We ran HSE06 on Zn2GaO2N in Cmc21 and found that its calculated least direct gap is 2.36 eV, its calculated band gap with spin-orbit coupling is 2.36 eV, its density is 5.81 g/cm³ and its energy above competing phases is 5 meV/atom.
We ran HSE06 on K2Ca2Ge2O7 in P-31m and found that its calculated least direct gap is 5.68 eV.
We ran HSE06 on CdAlSbTe in R3m and found that its calculated least direct gap is 1.70 eV.
We ran HSE06 on Li3PS4 in I-42m and found that its calculated least direct gap is 4.04 eV.
When Ba2Sr2CaTi5O15 in Amm2 is calculated with HSE06, the calculated least direct gap is 4.05 eV, the calculated band gap with spin-orbit coupling is 3.67 eV, the density is 5.28 g/cm³ and the energy above competing phases is 13 meV/atom.
When Ag2In2Te3Se in C2 is calculated with HSE06, the calculated least direct gap is 0.94 eV.
When CdGaSbTe in Pca21 is calculated with HSE06, the calculated least direct gap is 1.20 eV.
When SrYF5 in C2/c is calculated with HSE06, the calculated least direct gap is 9.53 eV.
We ran HSE06 on In4Sb3P in P-43m and found that its calculated least direct gap is 0.38 eV and its calculated band gap with spin-orbit coupling is 0.17 eV.
We ran HSE06 on α-MnMoO4 and found that its calculated least direct gap is 3.81 eV, its calculated band gap with spin-orbit coupling is 3.81 eV, its density is 4.12 g/cm³ and its energy above competing phases is -101 meV/atom. Experiment gives it a density of 4.05 g/cm³ (α, 297 K, pycnometry).
We ran HSE06 on ZnPt3O6 in Cmmm and found that its calculated least direct gap is 1.31 eV, its density is 11.19 g/cm³ and its energy above competing phases is -30 meV/atom.
When Sr5W3O14 in Cc is calculated with HSE06, the calculated least direct gap is 4.16 eV, the calculated band gap with spin-orbit coupling is 3.93 eV, the density is 6.37 g/cm³ and the energy above competing phases is 56 meV/atom.
When CuAlGeSe4 in I-4 is calculated with HSE06, the calculated least direct gap is 2.13 eV and the calculated band gap with spin-orbit coupling is 1.91 eV. Experiment gives CuAlGeSe4 (tetragonal) a band gap of 2.25 eV.
We ran HSE06 on Y6MoO12 in R-3 and found that its calculated least direct gap is 3.91 eV, its calculated band gap with spin-orbit coupling is 3.83 eV, its density is 5.36 g/cm³ and its energy above competing phases is 5 meV/atom.
We ran HSE06 on Mo3As2O12 in P21/c and found that its calculated least direct gap is 4.34 eV, its calculated band gap with spin-orbit coupling is 4.28 eV, its density is 3.94 g/cm³ and its energy above competing phases is 57 meV/atom.
When BiNiO(AsO4) in P-1 is calculated with HSE06, the calculated least direct gap is 4.37 eV and the calculated band gap with spin-orbit coupling is 4.24 eV.